Computed values

tantalum oxide dichloride [#12] | HSE06+D3 | heat of formation: -1.98 eV/atom [measured: TaOCl2 (phase not stated): formation enthalpy -188 kcal/mol (298 K)]
CaPbBr$_{4}$ (calcium lead bromide) [#30] | rev-vdW-DF2 | heat of formation: -1.49 eV/atom
KLu$_{2}$Te$_{6}$ (potassium lutetium telluride) [#99] | r2SCAN+rVV10 | heat of formation: -1.02 eV/atom
HgPbP$_{14}$ (mercury lead phosphide) [#62] | r2SCAN | heat of formation: -0.06 eV/atom
Sb$_{4}$Te$_{2}$S [#166] | rev-vdW-DF2 | heat of formation: -0.13 eV/atom
Cs2GeTe3 [C2/m] | r2SCAN+rVV10 | heat of formation: -0.80 eV/atom
Cs2NaSbF6 [R3m] | r2SCAN | heat of formation: -2.69 eV/atom
thallium antimony sulfide [#14] | r2SCAN+rVV10 | heat of formation: -0.41 eV/atom
Na$_{7}$SbS$_{6}$ [#146] | r2SCAN | heat of formation: -1.04 eV/atom
Pt$_{3}$Pb$_{2}$Te$_{2}$ (platinum lead telluride) [#164] | r2SCAN+rVV10 | heat of formation: -0.31 eV/atom
lutetium tantalate [#88] | r2SCAN | heat of formation: -3.51 eV/atom
BeW$_{2}$O$_{7}$ (beryllium tungsten oxide) [#5] | r2SCAN | heat of formation: -2.36 eV/atom